DFT results

- (01-15) PbHgS2 surface (R-3m, #166): r2SCAN+rVV10 surface energy 0.46 J/m²